Crystal; Space group; Case; Functional; E_surf [J/m2]
CaGeI4; C2/m; (100) surface; r²SCAN+rVV10; 0.10